{"formula": "silanol-terminated SiO2 (α-cristobalite, (101) face) with 4.9 single ≡Si–OH sites per nm²", "case": "C atom (bonded to 3 H and O; one of 4 alike) of intact adsorbed Sn(OMe)4, adsorbed at an areal density of 0.61/nm²", "xc": "r2SCAN ΔSCF on r2SCAN+rVV10 geometries", "remark": "not checked against measurements", "core-level C 1s binding-energy shift (relative to C bonded to 3 H and O in gaseous Sn(OMe)4) [eV]": -0.53, "initial-state part of the C 1s shift (relative to C bonded to 3 H and O in gaseous Sn(OMe)4) [eV]": 0.21, "final-state (screening) part of the C 1s shift (relative to C bonded to 3 H and O in gaseous Sn(OMe)4) [eV]": -0.74}